DFT results

Compound, Space group, Case, Method, Result
Ti10NiSnSb4, C2, "neutral Ti vacancy (6-fold site), 32-atom cell", HSE, density of states N(E) averaged over approximately EF ± 0.4 eV 0.684 states/eV per atom
CaRhCu4, F-43m, "Ni substituting for Cu, 1 in 16", optPBE-vdW, density of states N(E) averaged over approximately EF ± 0.4 eV 0.502 states/eV per atom
Al2LaBaGe2, P-3m1, "Ga_Al center, 1 in 8", vdW-DF-cx, density of states N(E) averaged over approximately EF ± 0.4 eV 0.433 states/eV per atom
ordered Sn0.25Ge0.6875Si0.0625, P3m1, "neutral Ge_Sn center (site 1 of 4), 48-atom cell", HSE, density of states N(E) averaged over approximately EF ± 0.4 eV 0.082 states/eV per atom
AuPd9Mg2, P4/mmm, "neutral Au_Mg center, 24-atom cell", r2SCAN+SOC, density of states N(E) averaged over approximately EF ± 0.4 eV 0.875 states/eV per atom
CuFe2Zr3, P4/mmm, -, AM05, density of states N(E) averaged over approximately EF ± 0.4 eV 0.855 states/eV per atom
IrLi2Br6, P-31m, -, PBEsol+SOC, density of states N(E) averaged over approximately EF ± 0.4 eV 0.445 states/eV per atom; largest atomic spin magnetic moment 0.021 Bohr magnetons
Ga2Ag3Ca, P6/mmm, "Al_Ga center, 1 in 12", DFT-LDA, density of states N(E) averaged over approximately EF ± 0.4 eV 0.399 states/eV per atom
Hf4FeGa, P4/mcc, "Al substituting for Ga, 1 in 4", GGA-PBEsol, density of states N(E) averaged over approximately EF ± 0.4 eV 1.147 states/eV per atom
Ti4GaGe7, C2, "Pb substituting for Ge (site 1 of 5), 1 in 28", HSE, density of states N(E) averaged over approximately EF ± 0.4 eV 0.220 states/eV per atom
Mo3TiTe8, P-6m2, "neutral Ti_i center, 36-atom cell", r2SCAN+rVV10, density of states N(E) averaged over approximately EF ± 0.4 eV 0.253 states/eV per atom
La5Mg4Sr, P4/mmm, "Y_La center (8-fold site), 1 in 20", HSE12s, density of states N(E) averaged over approximately EF ± 0.4 eV 0.990 states/eV per atom